DFT results

Calculations on the reaction Al* + TMEDA(g) → Al(TMEDA)* (TMEDA = tetramethylethylenediamine) at a top Al atom (originally bonded to 5 F) on amorphous AlF3 (1.39 nm² cell) with ωB97M-V//r2SCAN+rVV10 (remark: not checked against measurements; a state may be metastable; one site of one small amorphous model) yield a reaction energy ΔE for taking up the ligand of -2.16 eV.
Calculations on the reaction Hf* + F* + Hhfac(g) → Hf(hfac)* + HF(g) at a top Hf atom (originally bonded to 6 F) on (-111) facet of HfF4 (surface area of 1.78 nm² per cell) with r2SCAN+rVV10 (remark: not checked against measurements) yield a reaction energy ΔE for taking up the ligand of -0.62 eV.